First-principles data

SiH$_3$ adsorbed on Si-terminated IrSi(011) (b < a < c) precovered with 5.1 F nm⁻² (surface cell area 1.57 nm²) was studied in optB88-vdW//rev-vdW-DF2 (remark: the same calculation in rev-vdW-DF2 missed its lab check on clean surfaces), where its energy of formation from SiH$_4$(g) and H$_2$(g) equals -1.48 eV. Within optB88-vdW//rev-vdW-DF2, Al(CH$_3$)$_2$ adsorbed on a RuAl(100) slab, Al-terminated and precovered with 3.1 Cp per nm² (surface cell area 1.61 nm²) (remark: the same calculation in rev-vdW-DF2 missed its lab check on clean surfaces; an adsorbed state may be short-lived) is found to have an energy of formation from Al(s), CH$_4$(g) and H$_2$(g) of 0.79 eV. Within r2SCAN+rVV10//rev-vdW-DF2, CH$_3$CHI adsorbed on the (0001) surface of ruthenium precovered with 1.3 hfac per nm² (1.59 nm² cell, hfac: hexafluoroacetylacetonate) (remark: the same calculation in rev-vdW-DF2 missed its lab check on clean surfaces) is found to have a formation energy referenced to gas-phase CH$_4$, HI and H$_2$ of -0.14 eV. Al(CH3)2 adsorbed on Al/Co-terminated CoAl(110) precovered with 6.6 CH3 per nm² (0.91 nm² cell) was studied in r2SCAN+rVV10//rev-vdW-DF2 (remark: the same calculation in rev-vdW-DF2 missed its lab check on clean surfaces; the layer rearranges into a higher form than its reference, and a lower one may exist; an adsorbed state may be short-lived; the slab's lower magnetic state isn't used), where its energy of formation from Al(s), CH$_4$(g) and H$_2$(g) equals 0.63 eV and its E$_{ads}$ − E$_{ads}$(clean surface), positive if weaker equals 0.66 eV. Within HISS, H_i near the Si$_3$N$_4$/Al$_{0.25}$Ga$_{0.75}$N interface, both polar faces of Al$_{0.25}$Ga$_{0.75}$N (0.1 Å into the amorphous Si3N4 from interface 2, the N face, (000-1), of Al0.25Ga0.75N against Si3N4, bonded to 1 N at charge +1, bonded to 1 Si at charge -1, Fermi level at the VBM of Al0.25Ga0.75N, against H2 molecules) (remark: one site in one model; the H stays a proton, with its electrons on the stack's own atoms; not checked against measurements) is found to have a defect formation energy in charge state 0 of 1.54 eV. Within r2SCAN meta-GGA, the neutral point defect $\mathrm{V_{Ti}}$ in titanium(IV) carbide (TiC) [Fm-3m, #225] (chemical potentials bounded by the elemental phases or spontaneous vacancy formation, competing compounds not considered) (remark: not checked against measurements; the vacancy reconstructs) is found to have a Ti-rich formation energy of 5.12 eV and a C-rich formation energy of 4.32 eV. SiH$_3$SiHSiH$_3$ on Si-terminated tetragonal MoSi$_2$(112) with 2.4 (CH$_3$)$_3$CN nm⁻² preadsorbed (surface cell area 1.65 nm²) was studied in optB88-vdW//rev-vdW-DF2 (remark: the same calculation in rev-vdW-DF2 missed its lab check on clean surfaces; the layer rearranges into a higher form than its reference, and a lower one may exist), where its energy of formation from SiH$_4$(g) and H$_2$(g) equals -0.56 eV. Within RPBE//rev-vdW-DF2, SiCl$_2$SiCl$_3$ adsorbed on the Si-terminated HfSi(210) surface (b < c < a) (remark: the same calculation in rev-vdW-DF2 missed its lab check; some starts fell apart, so it may be short-lived) is found to have a formation energy referenced to gas-phase HCl, SiH$_4$ and H$_2$ of -4.24 eV. oxygen vacancy near the GeO$_2$/Ge(110) interface (in a-GeO$_2$ 0.3 Å from interface 1, at a site bound to 2 Ge, Fermi energy at the Ge valence-band edge, against the isolated O$_2$ molecule) was studied in r2SCAN meta-GGA (remark: one site in one model; a charge may be bound only by the small cell; not checked against measurements), where its defect formation energy in charge state -2 equals 4.02 eV. SiCl adsorbed on Ni-terminated δ-Ni2Si(100) (axes b < a < c) precovered with 3.8 SiCl per nm² (1.05 nm² cell) was studied in RPBE//rev-vdW-DF2 (remark: the same calculation in rev-vdW-DF2 missed its lab check on clean surfaces), where its formation energy referenced to gas-phase SiH$_4$, HCl and H$_2$ equals -1.19 eV and its E$_{ads}$ − E$_{ads}$(clean surface), positive if weaker equals 0.23 eV. Within rev-vdW-DF2, CH$_3$CHCCHCCHCH adsorbed on the Co/Si-terminated CoSi$_2$(110) surface (remark: this method missed its lab check) is found to have an energy of formation from CH$_4$(g) and H$_2$(g) of 5.91 eV. SiF_ads on iridium (100) was studied in optB88-vdW//rev-vdW-DF2 (remark: the same calculation in rev-vdW-DF2 missed its lab check), where its formation energy referenced to gas-phase HF, SiH$_4$ and H$_2$ equals -4.06 eV. F_i in low-density a-InGaZnO$_4$ (ρ = 5.24 g/cm³) (site where it relaxes to a fluoride ion in the -1 charge state, F coordinated to Zn (2.05 Å) and In (2.19 Å), Fermi level at the CBM, relative to ½F$_2$) was studied in HISS (remark: a learned potential made the glass; not checked against measurements; one site in one model), where its formation energy in charge state -1 equals -3.68 eV. Within HISS, an O monovacancy near the interface of SnO(001) capped with amorphous Al$_2$O$_3$ (a-Al$_2$O$_3$, distance to interface 2: 4.9 Å, site coordination: 3 Al, E$_F$ = E$_{VBM}$(SnO), reference: O$_2$ molecule) (remark: one site in one model; not checked against measurements) is found to have a defect formation energy in charge state +1 of 6.92 eV and a defect formation energy in charge state 0 of 6.80 eV. V_O in a-In-Zn-O (In:Zn = 5:1) (3 sites averaged, 1 In and 2 Zn around the O site, E$_F$ at the conduction band minimum, chemical potential referenced to ½O$_2$) was studied in HSE06 hybrid DFT (remark: a learned potential made the glass; not checked against measurements), where its formation energy in charge state +2 equals 2.33 eV. O interstitial near the amorphous Al$_2$O$_3$/amorphous In$_3$GaZn$_2$O$_8$ interface (3.4 Å into the amorphous In3GaZn2O8 from interface 2, bonded to 1 In + 1 O + 1 Zn at charge 0, bonded to 1 In + 2 Zn at charge -2, Fermi level at the VBM of amorphous In3GaZn2O8, against O2 molecules) was studied in HISS (remark: one site in one model; the defect moves or rebonds away from this site; not converged with the cell's size; its depth differs with its charge; not checked against measurements), where its defect formation energy in charge state -2 equals 4.17 eV.